First-principles data

When Cu2Au3Al2 [Immm] is calculated with DFT-r2SCAN, the electronic DOS at the Fermi energy is 0.19 per eV per atom. When Y5PtBi2 [Pnma] is calculated with r2SCAN+rVV10, the electronic DOS at the Fermi energy is 0.48 per eV per atom. We ran DFT-r2SCAN on MoOs3 [P6_3/mmc] and found that its electronic DOS at the Fermi energy is 0.77 per eV per atom. We ran DFT-r2SCAN on Pd2Pt3Cu2 [C2/m] and found that its electronic DOS at the Fermi energy is 0.96 per eV per atom. We ran DFT-r2SCAN on CaAuSi [P-6m2] and found that its electronic DOS at the Fermi energy is 0.39 per eV per atom. When Pt4InB [C2/c] is calculated with DFT-r2SCAN, the electronic DOS at the Fermi energy is 0.34 per eV per atom. We ran DFT-r2SCAN on V12WSi3 [Pmmm] and found that its electronic DOS at the Fermi energy is 0.93 per eV per atom. When HfGaAl [Imma] is calculated with DFT-r2SCAN, the electronic DOS at the Fermi energy is 0.21 per eV per atom. We ran DFT-r2SCAN on Sc3As [I-4] and found that its electronic DOS at the Fermi energy is 0.81 per eV per atom. When Y4Si3 [I-43d] is calculated with DFT-r2SCAN, the electronic DOS at the Fermi energy is 0.066 per eV per atom. We ran DFT-r2SCAN on TiPt3Cu2 [Cmmm] and found that its electronic DOS at the Fermi energy is 0.38 per eV per atom. When Y2RhCu [P2_1/m] is calculated with DFT-r2SCAN, the electronic DOS at the Fermi energy is 0.77 per eV per atom. We ran DFT-r2SCAN on TiVMo2 [P4/mmm] and found that its electronic DOS at the Fermi energy is 1.30 per eV per atom. When Sr3BiO6 [P2_1/c] is calculated with DFT-r2SCAN, the electronic DOS at the Fermi energy is 0.38 per eV per atom. We ran DFT-r2SCAN on Hf5Co4Pd [P4/mmm] and found that its electronic DOS at the Fermi energy is 0.56 per eV per atom. We ran DFT-r2SCAN on CaZn9Al2 [I4_1/amd] and found that its electronic DOS at the Fermi energy is 0.27 per eV per atom. We ran DFT-r2SCAN on La2Ni9Al [Cmmm] and found that its electronic DOS at the Fermi energy is 0.70 per eV per atom. When NiRh3B2 [C2/m] is calculated with DFT-r2SCAN, the electronic DOS at the Fermi energy is 0.57 per eV per atom. We ran DFT-r2SCAN on Mg3Pt12Cu [P4/mmm] and found that its electronic DOS at the Fermi energy is 0.84 per eV per atom. We ran DFT-r2SCAN on ScTaRu [I4/mmm] and found that its electronic DOS at the Fermi energy is 0.67 per eV per atom. We ran DFT-r2SCAN on La4Co2Cu [Cmcm] and found that its electronic DOS at the Fermi energy is 0.83 per eV per atom. We ran DFT-r2SCAN on Co3Pt [I4/mmm] and found that its electronic DOS at the Fermi energy is 0.80 per eV per atom. We ran DFT-r2SCAN on Sc6SiP2Se3 [C2/m] and found that its electronic DOS at the Fermi energy is 0.33 per eV per atom. When Zr2Ta4C3As3 [C2/c] is calculated with DFT-r2SCAN, the electronic DOS at the Fermi energy is 0.22 per eV per atom. We ran DFT-r2SCAN on CaPt2O6 [P-31m] and found that its electronic DOS at the Fermi energy is 0.63 per eV per atom. We ran r2SCAN+rVV10 on K2MnS3 [Cmcm] and found that its electronic DOS at the Fermi energy is 0.062 per eV per atom. We ran r2SCAN+rVV10 on Mn2AsTe2 [R-3m] and found that its electronic DOS at the Fermi energy is 0.39 per eV per atom. We ran DFT-r2SCAN on Sr2PuHfN4 [P2/m] and found that its electronic DOS at the Fermi energy is 0.010 per eV per atom. When HfIrPdZn [F-43m] is calculated with DFT-r2SCAN, the electronic DOS at the Fermi energy is 0.46 per eV per atom. We ran DFT-r2SCAN on ordered SrMg1.5Zn0.5 [R-3m] and found that its electronic DOS at the Fermi energy is 0.75 per eV per atom. When ScNi4Au [F-43m] is calculated with DFT-r2SCAN, the electronic DOS at the Fermi energy is 0.85 per eV per atom. When Sr4RhAg3 [Pmm2] is calculated with DFT-r2SCAN, the electronic DOS at the Fermi energy is 0.54 per eV per atom.